Computed values

- monoclinic RbScI₄O₁₂ (No. 5): HSE06 volume per atom 17.8 Å³ per atom